{"compound": "the reaction cyclo[CH2CH2CH2CH2CHCH]* → cyclo[CH2CH2CH2CHCHCH]* + H* on W(110)", "method": "rev-vdW-DF2", "remark": "not checked against measurements", "surface reaction energy ΔE, each adsorbate in its own cell [eV]": -0.49}
{"compound": "amorphous ternary oxide containing indium and gallium in a mole ratio of 1 to 1", "system": "O atom (bonded to 4 In; 3.27 Å from the defect) at interstitial H (charge +1; as a hydroxyl; nearest metals In at 2.7 Å, Ga at 2.7 Å, In at 2.7 Å, Ga at 2.8 Å and In at 2.9 Å)", "method": "r²SCAN", "remark": "not checked against measurements; a learned potential made the glass; includes a lasting rearrangement of the glass; without the cell's charged background, about 0.2 eV higher per unit of positive charge; with the core hole its sign may differ", "ΔEB(O 1s, initial state) with respect to the pristine-film O average [eV]": 0.32, "O 1s binding energy shift in the initial-state approximation, relative to the same atom without the defect [eV]": 0.10}
{"compound": "one H2O molecule on free-standing pristine hexagonal bilayer SiO2", "method": "rev-vdW-DF2 on r²SCAN+rVV10 geometries", "remark": "r2SCAN+rVV10 missed its lab check on the few such cases measured; partly strain, at r2SCAN+rVV10's lattice constant", "permeation TS energy (gas-phase reference) [eV]": 0.21, "energy barrier Eb for crossing the membrane from the physisorption well [eV]": 0.359, "overall permeation barrier measured from the well inside the opening [eV]": 0.46}
{"compound": "amorphous ternary oxide containing indium and zinc in a mole ratio of 5 to 1", "system": "O atom (bonded to 4 In; 3.35 Å from the defect) at an O vacancy holding two H (charge 0; as two H on metals; the missing O was bonded to 3 In; nearest metals In at 2.0 Å, In at 2.1 Å, In at 2.3 Å, In at 2.8 Å and In at 3.3 Å)", "method": "r²SCAN", "remark": "such values missed their lab check; a learned potential made the glass; the sign means little, as η is near 1", "C_Q (e²qQ/h) of ¹⁷O [MHz]": -2.99, "EFG asymmetry parameter η": 1}
{"compound": "InGaZnO₄ (amorphous, quench rate = 3 K/ps)", "system": "O atom (bonded to 2 In and 1 Ga; to 2 In, 1 Ga and 1 Zn without the defect; 2.69 Å from the defect) at an O vacancy holding one H (charge +1; as H on metal; the missing O was bonded to 3 In; nearest metals In at 1.9 Å, In at 2.2 Å, In at 2.3 Å, Ga at 2.9 Å and Ga at 3.5 Å)", "method": "HSE06 on r²SCAN geometries", "remark": "such values missed their lab check; a learned potential made the glass", "C_Q (e²qQ/h) of ¹⁷O [MHz]": 4.26}
{"compound": "electron-impact ion-pair formation from gas-phase NbF₂Cl giving NbF₂⁺ and Cl⁻", "method": "r²SCAN-D4//ωB97X-D3(BJ)", "remark": "not checked against measurements", "minimum energy thermochemically required for the reaction at 0 K [eV]": 9.15}
{"compound": "Cu (copper)", "space_group": "Fm-3m", "system": "substitutional Ru-P pair (both on Cu sites), 108-site cell, d_pair = 2.33 Å, site-to-site distance 2.53 Å, 4 host neighbors in common", "method": "RPBE on rescaled r²SCAN geometries", "remark": "the same calculation in r2SCAN missed its lab check on indium's pairs in Cu and Ag", "binding energy (positive for attraction) [eV]": 0.379}
{"compound": "an isolated pair of neutral H and I atoms", "system": "lowest electronic state found, positive if the I end is positive", "method": "scalar-relativistic r²SCAN", "dipole moment μ at an interatomic distance of 0.25 Å [D]": -0.06, "dipole moment μ at an interatomic distance of 0.3 Å [D]": -0.07, "dipole moment μ at an interatomic distance of 0.35 Å [D]": -0.09, "dipole moment μ at an interatomic distance of 0.4 Å [D]": -0.14, "dipole moment μ at an interatomic distance of 0.45 Å [D]": -0.22, "dipole moment μ at an interatomic distance of 0.5 Å [D]": -0.33}
{"compound": "rutile GeO2", "space_group": "P42/mnm", "system": "In on Ge's site, charge -1", "method": "HSE06 (partly with r²SCAN force constants) + T-matrix", "remark": "not checked against measurements; the defect's scattering is probably a little low; a weak resonance can come from the cell's size", "phonon frequency at the scattering resonance [THz]": 3.3}
{"compound": "reaction Co(CH3CH(CH3)NCHCNCH(CH3)CH3)(iPr-dad)* → Co(iPr-dad)* + CH3CH(CH3)NCHCNCH(CH3)CH3* on Si-terminated CoSi2(111)", "system": "iPr-dad: 1,4-diisopropyl-1,4-diazabutadiene", "method": "optB88-vdW//rev-vdW-DF2", "remark": "the same calculation in rev-vdW-DF2 missed its lab check; close to its periodic image, so may depend on the cell's size; the barrier may be too low, as DFT didn't follow the whole path; the barrier may be far too high, as the path may not begin at the reactant's lowest pose; DFT didn't follow the whole path", "barrier height from the adsorbed reactant to the transition state [eV]": 0.75}
{"compound": "amorphous Ga-Zn oxide (Ga:Zn = 1:5)", "system": "Zn atom (neighbours O at 1.91, 1.97, 2.00 and 2.13 Å; nearest metal Ga at 2.74 Å; 2.55 Å from the defect) at interstitial H (charge +1; as a hydroxyl; nearest metals Zn at 2.4 Å, Zn at 2.5 Å, Zn at 2.5 Å, Zn at 2.6 Å and Zn at 2.6 Å)", "method": "LAK on r²SCAN geometries", "remark": "such values missed their lab check; a learned potential made the glass; the sign means little, as η is near 1", "⁶⁷Zn quadrupole coupling C_Q (eQV_zz/h) [MHz]": -22.5, "EFG asymmetry parameter η": 0.91}
{"compound": "bare WC(0001), ending in W", "system": "etch step HBr(g) → Br (on 3 W) + H (on 3 W) (HBr breaking its H-Br bond), 0.88 nm² cell", "method": "r²SCAN+rVV10", "remark": "not checked against measurements", "E(product) − E(separated reactants) [eV]": -3.70}
{"compound": "gas-phase reaction Pt(CH3)2(cod) → Pt(cyclo[CH2CH2CHCHCH2CHCHCH])(CH3) + CH4", "system": "cod: 1,5-cyclooctadiene", "method": "rev-vdW-DF2//PBE0-D3(BJ)", "remark": "the same calculation in ωB97M-V missed its lab check on main-group barriers; a bond opens before this saddle, over an unknown barrier", "one-step enthalpy of activation, 298 K [kJ mol⁻¹]": 214.5}
{"compound": "amorphous Al2O3 with 7.2 OH per nm²", "system": "surface Al atom (bonded to 5 O, and to O of the adsorbate; 2.0 Å below the adsorbate-free surface's top heavy atom) beside intact adsorbed hexafluoroacetylacetone (enol), coverage 0.90 per nm²", "method": "PBEsol ΔSCF on r²SCAN+rVV10 geometries", "remark": "its lab check passed, but had no case like this; one small patch, and a learned potential made the glass; the surface is metastable, as it has a lower form; its calibration, in a metal, may not carry over", "Al 2p3/2 binding energy (referenced to the vacuum level of the adsorbate-free surface, calibrated to one measured line) [eV]": 79.64}
{"compound": "gas-phase reaction Pd(Me-amd)2 + H2O → Pd(OH)(Me-amd) + HMe-amd", "system": "Me-amd: N,N'-dimethylacetamidinato", "method": "ωB97M-V//PBE0-D3(BJ)", "remark": "not checked against measurements; the saddle lies below the separated products; the barrier from the reactants' complex may be much higher", "enthalpy of activation at 298 K (one step, relative to separated reactants) [kJ mol⁻¹]": 34.6, "single-step Gibbs energy of the transition state relative to separated reactants at 298 K and 1 bar [kJ mol⁻¹]": 78, "single-step Gibbs energy of the transition state relative to separated reactants at 500 K and 1 bar [kJ mol⁻¹]": 108, "single-step Gibbs energy of the transition state relative to separated reactants at 700 K and 1 bar [kJ mol⁻¹]": 136}
{"compound": "reaction HCl* → Cl* + H* on Si-terminated C54-TiSi2(111) precovered with 8.8 Si per nm²", "system": "simulation cell of 1.36 nm² in the surface plane", "method": "r²SCAN+rVV10//rev-vdW-DF2", "remark": "the same calculation in rev-vdW-DF2 missed its lab check on clean surfaces' barriers", "barrier height from the adsorbed reactant to the transition state [eV]": 0.39, "reverse activation barrier from the separately adsorbed products [eV]": 1.53, "ETS relative to the gas-phase reactant [eV]": 0.15, "transition-state energy relative to that on the clean surface, both referenced to the gas phase [eV]": 0.30}